ZrRu (B2) at Ru richness 0.3 / VASP (PBEsol) / average E_surf 2.01 J/m2 / percentage of {100} facets 24.2 % / WF spread 427 meV / average surface stress σs 2.44 N/m
NbMo (B2) evaluated at 0.49 on the Mo-richness scale / our DFT code (PBE, five facets) / average E_surf 2.45 J/m2 / WF spread 385 meV / average surface stress σs 1.68 N/m
TaMo (B2) evaluated at 0 on the Mo-richness scale / VASP (PBEsol) / average E_surf 2.75 J/m2 / WF spread 384 meV / average surface stress σs 1.47 N/m
TiOs (B2) at Os richness 0.5 / our DFT code (PBE, five facets) / average E_surf 2.58 J/m2 / WF spread 263 meV / average surface stress σs 2.24 N/m
AuZn (B2) at Zn richness 0.8 / Quantum ESPRESSO (PBE, unrelaxed) / average E_surf 0.748 J/m2 / surface share of the most exposed facets 99.9 % / ⟨Φ⟩ 4.74 eV
TiN (B1) evaluated at 0.8 on the N-richness scale / our DFT code (PBE, five facets) / average E_surf 1.24 J/m2 / percentage of {100} facets 100 % / WF spread 86 meV / average surface stress σs 4.32 N/m
bcc Ta / our DFT code (PBE, five facets) / average E_surf 2.44 J/m2 / WF spread 404 meV / average surface stress σs 2.08 N/m
HfOs (B2) evaluated at 0 on the Os-richness scale / our DFT code (PBE, five facets) / average E_surf 1.73 J/m2 / surface share of the most exposed facets 44.0 % / average surface stress σs 1.94 N/m
OsAl (B2) at Al richness 0.8 / our DFT code (PBE, five facets) / average E_surf 1.78 J/m2 / percentage of {100} facets 62.6 % / WF spread 618 meV / average surface stress σs -0.676 N/m
RuAl (B2) evaluated at 0.95 on the Al-richness scale / DFT-PBE / average E_surf 1.36 J/m2 / WF spread 102 meV / average surface stress σs -1.84 N/m
TiC (B1) evaluated at 1 on the C-richness scale / our DFT code (PBE, five facets) / average E_surf 1.64 J/m2 / average surface stress σs 3.69 N/m
TiRe (B2) evaluated at 1 on the Re-richness scale / our DFT code (PBE, five facets) / average E_surf 2.05 J/m2 / surface share of the most exposed facets 76.9 % / average surface stress σs 0.598 N/m
IrSn2 (C1) evaluated at 0 on the Sn-richness scale / our DFT code (PBE, five facets) / average E_surf 0.735 J/m2 / surface share of the most exposed facets 74.6 % / ⟨Φ⟩ 4.38 eV